{"formula": "α-quartz SiO2", "sg": "P3221", "case": "N on O's site next to interstitial Cu, charge -1, spin 1/2, about C1 symmetry, nucleus: Cu with 1 N at 1.90 Å, 1 Si at 2.31 Å and 1 O at 2.36 Å, part of the defect and with the most spin", "xc": "HSE06", "remark": "transition-metal guests' couplings missed their lab check; this charge is never the stable one", "copper-63 hyperfine interaction along the principal axis of weakest coupling [MHz]": 2355, "⁶³Cu hyperfine A-tensor eigenvalue with the second-largest absolute value [MHz]": 2383, "largest-magnitude principal value of the ⁶³Cu hyperfine tensor [MHz]": 2508, "core-polarization contribution to the isotropic hyperfine coupling constant of ⁶³Cu [MHz]": 13.1}
{"formula": "wurtzite ZnO", "sg": "P63mc", "case": "Cu on Zn's site, charge +1, spin 1, about C1 symmetry, nucleus: Cu with 4 O at 1.88 to 1.91 Å, part of the defect and with the most spin", "xc": "HSE06", "remark": "transition-metal guests' couplings missed their lab check; much of the isotropic part may be the PAW potential's error; the orbital term is left out, and may be large", "copper-63 hyperfine interaction along the principal axis of weakest coupling [MHz]": -204, "⁶³Cu hyperfine A-tensor eigenvalue with the second-largest absolute value [MHz]": -282, "largest-magnitude principal value of the ⁶³Cu hyperfine tensor [MHz]": -367, "core-polarization contribution to the isotropic hyperfine coupling constant of ⁶³Cu [MHz]": -150}
{"formula": "sinoite (disilicon dinitride oxide)", "case": "Cu-on-Si substitution (CuSi), charge 0, spin 3/2, about C1 symmetry, nucleus: Cu with 1 O at 1.81 Å and 3 N at 1.87 to 1.89 Å, part of the defect and with the most spin", "xc": "HSE06", "remark": "transition-metal guests' couplings missed their lab check; much of the isotropic part may be the PAW potential's error; the orbital term is left out, and may be large", "copper-63 hyperfine interaction along the principal axis of weakest coupling [MHz]": -81.2, "⁶³Cu hyperfine A-tensor eigenvalue with the second-largest absolute value [MHz]": -157, "largest-magnitude principal value of the ⁶³Cu hyperfine tensor [MHz]": -216, "core-polarization contribution to the isotropic hyperfine coupling constant of ⁶³Cu [MHz]": -89.4}